Simulation summary

1. monoclinic CrTiCN (Cm), +2.4% biaxial strain parallel to (001), zero out-of-plane strain: GGA-PBEsol magnetic moment 0.00 μB/atom